Calculated properties

Calculations on the (100) face of Hf<sub>2</sub>PdCu<sub>2</sub> (P4/mbm) (6.8 Å film) with HSE06 yield a density of states within about 0.2 eV of the Fermi level of 0.652 states/eV per atom. Calculations on the (010) face of KGeF<sub>2</sub>Cl (P2<sub>1</sub>/m) (8.8 Å film) with vdW-DF-C09 yield an ionization energy of 6.0 eV. Calculations on LaPdGeN (P4/nmm) with HISS yield a density of states within about 0.2 eV of the Fermi level of 0.306 states/eV per atom. Calculations on the (010) face of CaO<sub>2</sub> (C2/c) (8.9 Å film) with r2SCAN yield a surface energy of 1.5 J/m2. Calculations on the (010) surface of Bi3SbTe2 (C2/c) (7.0 Å film) with PBEsol yield a work function of 4.3 eV. With rVV10, we obtain for a Bi<sub>Te</sub> center (site 3 of 8) in HfZr<sub>2</sub>PtTe<sub>8</sub> (P3m1) (1 in 32) a substitution energy of 1.5 eV. Calculations on a P<sub>As</sub> center in BaInAs (Pnma) (12.5% P) with r²SCAN+D3(BJ)-ATM yield a density of states within about 0.4 eV of the Fermi level of 0.166 states/eV per atom. With r2SCAN, we obtain for a Zn<sub>Pd</sub> center in MnP-type PdSi (Pnma) (1 in 16) a lattice constant a of 5.584 Å, a lattice constant b of 3.446 Å, a lattice constant c of 6.150 Å, a mean distance from the doped site to its 10 nearest neighbours of 2.671 Å and a change in volume per atom of 0.236 %. With r2SCAN, we obtain for SrAu3Ga2 (P6/mmm) (remark: doubtful) a density of states within about 0.4 eV of the Fermi level of 0.415 states/eV per atom. Calculations on the (110) surface of Pt5Al (C2/m) (10.9 Å film) with PBEsol yield a work function of 5.2 eV. With PBEsol, we obtain for Ag substituting for Si in FeSi2 (P4/mmm) (1 in 16) a substitution energy of 1.7 eV. With HSE06, we obtain for ordered AuInTe<sub>1.75</sub>Se<sub>0.25</sub> (Cm) a volume of 35 Å³/atom. Calculations on an As<sub>Te</sub> center (site 4 of 8) in ordered Mg<sub>0.375</sub>Cd<sub>0.625</sub>Te (Pm) (1 in 16) with LDA yield a computed widest gap near the Fermi level of 0.917 eV and a computed gap between filled and empty levels of 0.000 eV. With r2SCAN, we obtain for Zr<sub>4</sub>Ti<sub>2</sub>BSb<sub>2</sub> (Amm2) a volume of 19 Å³/atom. Calculations on the (001) face of Nb<sub>8</sub>V<sub>2</sub>Mo (C2/m) (10.6 Å film) with HSE06 (remark: doubtful: it includes the strain energy of another functional's geometry) yield a surface energy of 2.7 J/m2. With PBEsol, we obtain for neutral V_F (12-fold site) in Na2UF6 (P-3, No. 147) (36-atom cell, from the pure elements) a formation energy of 5.1 eV. With N12, we obtain for a neutral Va<sub>Ni</sub> center in Ti<sub>4</sub>MoNi (P4/mmm) (24-atom cell, from the pure elements) (remark: doubtful: it includes the strain energy of another functional's geometry) a formation energy of 2.0 eV. Calculations on the (101) face of cristobalite SiO<sub>2</sub> (P4<sub>1</sub>2<sub>1</sub>2) (12.3 Å film) with r2SCAN yield an ionization energy of 8.7 eV. Measurements on SiO2 (amorphous) find an ionisation energy of 9.4 eV. With rev-vdW-DF2, we obtain for a neutral Va<sub>Hf</sub> center in HfPdGe (P6<sub>3</sub>mc) (36-atom cell) a density of states within about 0.4 eV of the Fermi level of 0.393 states/eV per atom. Calculations on ordered W<sub>0.5</sub>Mo<sub>0.5</sub>S<sub>0.5</sub>Te<sub>1.5</sub> (Pm) with r²SCAN+D3(BJ) yield a density of states within about 0.4 eV of the Fermi level of 0.281 states/eV per atom. Calculations on Ag2CdSnS3Se (Cm) with mBEEF yield a computed widest gap near the Fermi level of 0.620 eV and a computed gap between filled and empty levels of 0.620 eV. With WC, we obtain for the (001) face of MgHf<sub>2</sub>S<sub>4</sub> (C2/m) (16.4 Å film) (remark: doubtful: it includes the strain energy of another functional's geometry) a surface energy of 1.6 J/m2. With SCAN0, we obtain for Mg4ZnSTe3Se (P1) a computed band gap of 3.9 eV. With PBEsol, we obtain for the (110) face of zircon-type HoVO<sub>4</sub> (10.0 Å film) a largest spin moment on one atom of 3.887 μB.